DFT results

Crystal, Space group, Theory, Result
GaSbTe, Pnma, rev-vdW-DF2, mean atomic volume 30.3 Å^3/atom
CsBe2I5, No. 157, r²SCAN, shear modulus 6 GPa; modulus of elasticity in tension 14 GPa